DFT results

formula & space group & system & method & remark & result \\
\hline
EuHg & Pm-3m & - & HSE06 & - & calculated VBM–CBM gap 0.00 eV \\
TlCrVI6 & P312 & - & HISS & - & calculated VBM–CBM gap 1.80 eV \\
CdCN2 (cadmium carbodiimide) & R-3m & As_N, 1 out of 16 & r²SCAN & - & unit-cell parameter a 3.634 angstrom; cell length c 14.72 angstrom; mean nearest-neighbor distance dNN of the dopant site 1.762 angstrom; relative change in mean atomic volume 6.198 % \\
VTa3NbC5 & R3m & neutral vanadium on the Nb site, 40-atom cell, μi = μi(pure element) & HSE06 & doubtful: it includes the strain energy of another functional's geometry & energy of formation 0.59 eV \\
Ti4Ta3NbC8 & P-1 & V_Ti^0 (site 2 of 2), 32-atom cell, μi = μi(pure element) & PBEsol & - & energy of formation 7.05 eV \\
Bi3InSb2Te9 & - & freestanding sheet & MS1 & doubtful & electron affinity 4.49 eV \\
Li2CaI4 & C2/m & (110) surface, 8.6 Å film & LDA & - & electron affinity 2.94 eV \\
LaAl4 & Immm & Hf_La, 1 out of 5 & optB86b-vdW & doubtful: it includes the strain energy of another functional's geometry & substitution energy 2.57 eV \\